First-principles data

Crystal  Symmetry  Theory  Result
Ra3CdGe2O8  P-3m1, No. 164  r²SCAN with spin–orbit coupling  hole-band spin splitting 0.00 meV; spin-splitting parameter α of the valence band 0.00 eV Å; conduction-electron spin splitting 0.00 meV; k-linear conduction-band spin-splitting coefficient 0.00 eV Å
K8(H6TeO6)(P8O24)·2H2O  P-1, No. 2  r²SCAN with spin–orbit coupling  hole-band spin splitting 0.00 meV; spin-splitting parameter α of the valence band 0.00 eV Å; conduction-electron spin splitting 0.00 meV; k-linear conduction-band spin-splitting coefficient 0.00 eV Å
K5Tl3O  Cmcm, No. 63  r²SCAN with spin–orbit coupling  hole-band spin splitting 0.00 meV; spin-splitting parameter α of the valence band 0.00 eV Å; conduction-electron spin splitting 0.00 meV; k-linear conduction-band spin-splitting coefficient 0.00 eV Å
Ca3ZnO4  P4/mmm, No. 123  r²SCAN with spin–orbit coupling  hole-band spin splitting 0.00 meV; spin-splitting parameter α of the valence band 0.00 eV Å; conduction-electron spin splitting 0.00 meV; k-linear conduction-band spin-splitting coefficient 0.00 eV Å
C9H21CuIN3  P-1, No. 2  r²SCAN with spin–orbit coupling  hole-band spin splitting 0.00 meV; spin-splitting parameter α of the valence band 0.00 eV Å; conduction-electron spin splitting 0.00 meV; k-linear conduction-band spin-splitting coefficient 0.00 eV Å
LuNbN2  P6_3/mmc, No. 194  r²SCAN with spin–orbit coupling  hole-band spin splitting 0.00 meV; spin-splitting parameter α of the valence band 0.00 eV Å; conduction-electron spin splitting 0.00 meV; k-linear conduction-band spin-splitting coefficient 0.00 eV Å
K8Sb2Se  Immm, No. 71  r²SCAN with spin–orbit coupling  hole-band spin splitting 0.00 meV; spin-splitting parameter α of the valence band 0.00 eV Å; conduction-electron spin splitting 0.00 meV; k-linear conduction-band spin-splitting coefficient 0.00 eV Å
BaGeS2  Pmc2_1, No. 26  r²SCAN with spin–orbit coupling  hole-band spin splitting 7 meV; conduction-electron spin splitting 4 meV; k-linear conduction-band spin-splitting coefficient 0.14 eV Å
Cs2NaRhBr6  P-3m1  r²SCAN with spin–orbit coupling  hole-band spin splitting 0.00 meV; spin-splitting parameter α of the valence band 0.00 eV Å; conduction-electron spin splitting 0.00 meV; k-linear conduction-band spin-splitting coefficient 0.00 eV Å
Na2AgCaBr5  Cmc2_1, No. 36  r²SCAN with spin–orbit coupling  hole-band spin splitting 0.00 meV; spin-splitting parameter α of the valence band 0.09 eV Å; conduction-electron spin splitting 0.00 meV
Cs2ZrI2Br4  I4/mmm, No. 139  r²SCAN with spin–orbit coupling  hole-band spin splitting 0.00 meV; spin-splitting parameter α of the valence band 0.00 eV Å; conduction-electron spin splitting 0.00 meV; k-linear conduction-band spin-splitting coefficient 0.00 eV Å
rock-salt TlBr  Fm-3m  r²SCAN with spin–orbit coupling  hole-band spin splitting 0.00 meV; spin-splitting parameter α of the valence band 0.00 eV Å; conduction-electron spin splitting 0.00 meV; k-linear conduction-band spin-splitting coefficient 0.00 eV Å